DFT results

Formula, Symmetry, Method, E_form [eV atom⁻¹]
tetragonal As1 Ba2 Ge3 Pt4, "P-4m2, tetragonal", DFT (r2SCAN), -0.82
hexagonal Al6 Gd1 Y1, "P-6m2, hexagonal", DFT (r2SCAN), -0.46
tetragonal Mg4 Pd3 Sn8, "P-4m2, tetragonal", DFT (r2SCAN), -0.24
monoclinic F6 Nb1 Sn1, "C2/m, monoclinic", DFT (r2SCAN), -2.87
tetragonal Fe5 Ga2 Si1, "I4/mmm, tetragonal", DFT (r2SCAN), -0.12
LiInCr4O8, F-43m, r²SCAN+U, -2.31
triclinic Cl8 Cu1 Li2 Pu1, "P-1, triclinic", r²SCAN+rVV10, -1.75
LaRh2Pt3, Cmmm, DFT (r2SCAN), -0.68
monoclinic Al1 Rh1 Y2, "P2₁/m, monoclinic", DFT (r2SCAN), -0.67
Li2FeGaO4, P2/m, r²SCAN+U, -2.08
orthorhombic C₆H₅AgN₂S, "P2₁2₁2₁, orthorhombic", r²SCAN+rVV10, 0.07
trigonal Sc1 Y2 Zn3, "P-3m1, trigonal", DFT (r2SCAN), -0.38